DFT results

| Compound | Space group | Case | Method | Remark | Result | measured |
|---|---|---|---|---|---|---|
| Sc$_{5}$Al$_{2}$N$_{7}$ | R-3m | - | DFT-PBEsol | without LO-TO splitting | ω$_{max}$(Γ) 714 cm-1 | - |
| wurtzite cadmium selenide | - | -1% biaxial strain in the (10-10) plane | hybrid DFT (HSE06) | - | calculated smallest valence-to-conduction band gap at the same k-point 1.581 eV | unstrained CdSe (P63mc): band gap = 1.74 eV (300 K) |
| Ca$_{2}$La$_{2}$Ir | P4/mmm | - | DFT (r2SCAN) | - | ρ 4.935 g/cm^3; ⟨d$_{NN}$⟩ 3.064 Å; unit cell dimension a 5.608 Å; cell length c 5.887 Å; mean distance between the iridium site and the 6 closest atoms 2.850 Å | - |
| BeZn$_{2}$S$_{3}$ | Imm2 | - | DFT-PBEsol | - | V/N 17.4 Å³/atom | - |